First-principles data

We ran r2SCAN on the ordered Sr0.5Ca0.5Al2O4(101) surface (space group Imm2) and found that its surface energy is 1.6 J/m². We ran r2SCAN on the C14 Os2Zr(20-21) surface and found that its surface energy is 2.9 J/m². When the TiW7(201) surface (space group P4/mmm) is calculated with r2SCAN, the surface energy is 3.7 J/m². We ran r2SCAN on the HfSiW(20-21) surface (space group P-62m) and found that its surface energy is 2.5 J/m². When the La2Pd4Zn5(010) surface (space group Fmmm) is calculated with RPBE, the surface energy is 0.8 J/m². When the P2SbSe6Tl(10-2) surface (space group P21) is calculated with r2SCAN+rVV10, the surface energy is 0.3 J/m². We ran r2SCAN on the La3Pt2Zn3(001) surface (space group Cmcm) and found that its surface energy is 0.9 J/m². When the double perovskite Ba2O6ScTa(100) surface is calculated with r2SCAN, the surface energy is 1.2 J/m².